the Bethe-Salpeter equation for an X-ray absorption spectrum (on r2SCAN's bands) run on trifluorosulfonium tetrafluoroborate (space group P213) finished: cross-section at the first peak of the S K edge by the Bethe-Salpeter equation = 1.49 Mb